{"compound": "C10H6Cl6CoN2", "space_group": "P-4b2", "method": "r²SCAN+rVV10", "cobalt phonon band centre [cm^-1]": 172, "carbon phonon band centre [cm^-1]": 852, "nitrogen phonon band centre [cm^-1]": 735, "hydrogen phonon band centre [cm^-1]": 1670, "chlorine phonon band centre [cm^-1]": 194}